First-principles data

- LaNiAuSn₂ in Cmme: r2SCAN density of states within about 0.4 eV of the Fermi level 0.398 states/eV per atom
- GeS2 in Fdd2, Mn substituting for Ge (site 1 of 2), 1 in 12: DD-PBE0 computed widest gap near the Fermi level 1.919 eV, computed gap between filled and empty levels 1.919 eV, net spin moment of the cell 3 μB, largest spin moment on one atom 3.331 μB; vs lab value: undoped GeS2 (amorphous): optical gap = 3.07 eV
- CdHg₂Se₃ in Cc: BLYP+D3 computed band gap 0.0 eV
- RuFe₂Al₃ in P4/mmm, (110) surface, 4.1 Å thin film: PBEsol work function 4.7 eV
- C15 NbCr2 in Fd-3m, Sn substituting for Nb, 1 in 8: r2SCAN lattice constant a 6.914 Å, mean distance from the doped site to its 16 nearest neighbours 2.891 Å, change in volume per atom -0.001 %
- SnGe in P-4m2, Mn-on-Sn substitution (site 1 of 2), 1 out of 16: LDA density of states within about 0.4 eV of the Fermi level 0.185 states/eV per atom, spin polarisation near the Fermi level 14.43 %, net spin moment of the cell 3.765 μB, largest spin moment on one atom 3.969 μB
- LiMoOsAl in F-43m, neutral Mo-on-Os antisite, 32-atom cell: r2SCAN mean outward shift of the defect site's first shell of neighbours 0.018 Å, largest shift of a host atom 0.018 Å
- Sc₂Ti₂Ge₂N in I4/mmm: PBEsol bulk modulus 128 GPa